formula  space group  theory  calculated E$_{g}$ (direct) [eV]
InAl3As4  P-43m  optB88-vdW  1.494